amorphous Al58La16Mg14Ti12 oxide; DFT-r2SCAN (remark: a learned potential made the glass); dielectric constant κ (static): 12.5
SbSe glass (atomic ratio Sb:Se = 43:57); DFT-r2SCAN (remark: a learned potential made the glass); dielectric constant κ (static): 29.3